DFT results

PBEsol predicts that the (010) surface of ZrTiO4 (space group Pc) (14.9 Å film) has an electron affinity of 4.17 eV.
RPBE gives γ′-AlPt3(111) surface (8.9 Å thin film) (remark: doubtful: it includes the strain energy of another functional's geometry) a surface energy of 1.37 J/m2.
SevenNet-l3i5 (machine-learned potential) predicts that trigonal C2GaV(11-20) surface (space group #156) (8.4 Å thin film) has a surface energy of 1.12 J/m2.
PBE predicts that NiAs-type vanadium monophosphide(10-10) surface (10.9 Å thin film) has a work function of 4.76 eV.
PBEsol gives the (100) surface of LaNiBP (space group P4/nmm) (6.0 Å film) a mean distance to the nearest neighbour of 2.133 Å, a distance between the film's outermost nuclei of 4.505 Å and a shortest distance between two atoms of 1.862 Å.
PBE predicts that the (110) surface of PbGe (space group F-43m) (13.7 Å film) (remark: doubtful) has a density of states within about 0.2 eV of the Fermi level of 0.230 states/eV per atom.
r²SCAN predicts that the (10-10) surface of HfZrC2 (space group R-3m) (3.8 Å film) has an electron affinity of 3.10 eV.
PBE gives the (11-20) surface of RbLaO2 (space group R-3m) (5.6 Å film) a mean distance to the nearest neighbour of 2.476 Å, a distance between the film's outermost nuclei of 3.999 Å and a shortest distance between two atoms of 2.252 Å.